First-principles data

Formula	Space group	System	Theory	Remark	Electronic DOS in a window of about ±0.4 eV centered on the Fermi energy [states/eV per atom]
Bi13O20	I23, cubic	-	DFT (LDA)	doubtful: this method may have relaxed the cell to another structure than the given one	0.180
Ti4NbN5	C2/m, monoclinic	substitutional S impurity at the N site (S_N) (next to 2 Nb and 4 Ti), 1-in-15 replacement	DFT-PBEsol	-	0.443
Au3AlGa2Te6	Cm, monoclinic	-	DFT-PBE	-	0.276
TiMo3S8	P-6m2, hexagonal	neutral missing Mo atom (v_Mo) (site 1 of 2), 36 atoms/cell	PBE+D3(BJ)	-	0.365
HfNiSi2	Pmn21, orthorhombic	-	DFT-PBE	-	0.308
BaSrCa2Nb4O12	I4mm, tetragonal	-	DFT-PBEsol	-	0.241
Mg3Au	P63/mmc	Cu substituting for Au, 1 in 8	DFT-PBE	-	0.313
Hf6ZrN7	C2/m, monoclinic	substitutional C impurity at the N site (C_N) (site 2 of 4), dopant: C, 14.3%	DFT-r2SCAN	-	0.265
Ti2C	I41/amd, tetragonal	substitutional N impurity at the C site (N_C), 1-in-8 replacement	DFT-PBE	-	0.530
SrHfSb2	R-3m	-	DFT-PBEsol	-	0.267
CoNiSi4	P4/mmm, tetragonal	neutral missing Si atom (v_Si), 24 atoms/cell	DFT-PBEsol	-	0.310
ordered Si1.5Ge0.5C	P21, monoclinic	substitutional P impurity at the C site (P_C) (site 1 of 2), 1-in-8 replacement	DFT-PBE	-	0.184